* Al₃In₂GaSe₆ [Cm, No. 8]: SCAN0 (remark: doubtful: it includes the strain energy of another functional's geometry) formation energy referenced to the Cm phases of In₅GaSe₆ and Al₅GaSe₆ -12.26 meV/atom